DFT results

* CuScSi in P-62m, no. 189: PBE lattice constant a 6.425 Å, lattice constant c 3.951 Å, density 4.817 g/cm³, mean distance to the nearest neighbour 2.575 Å [observed: a = 6.426, c = 3.922 Å (Fe2P type, X-ray powder diffraction), density 4.85 g/cm³ (Fe2P type, X-ray density, X-ray powder diffraction)]
* Au2InNiSn in P3m1, no. 156, at 3 GPa: PBE lattice constant a 4.447 Å, lattice constant c 5.810 Å, density 11.45 g/cm³, mean distance to the nearest neighbour 2.727 Å, shortest distance from Au to its first shell of neighbours 2.720 Å, longest distance from Au to its first shell of neighbours 3.243 Å
* HfLi2MoO6 in R-3, no. 148: LDA lattice constant a 5.052 Å, lattice constant c 14.01 Å, density 6.181 g/cm³, mean distance to the nearest neighbour 1.926 Å
* SnGe in Fmmm, +3% biaxial strain in the (001) plane: PBE lattice constant a 5.647 Å, lattice constant b 6.284 Å, lattice constant c 11.07 Å, density 6.470 g/cm³, mean distance to the nearest neighbour 2.775 Å, shortest distance from Sn to its first shell of neighbours 2.884 Å